{"formula": "monoclinic BiSbTe2Br2", "sg": "Pm, No. 6", "xc": "HSE06+D3", "lowest q = 0 optical phonon frequency ν_opt (minus sign if imaginary) [cm^-1]": 46.79}
{"formula": "tetragonal Cu3AsTe4", "sg": "I-42m, No. 121", "xc": "DFT (r2SCAN)", "lowest q = 0 optical phonon frequency ν_opt (minus sign if imaginary) [cm^-1]": 57.06}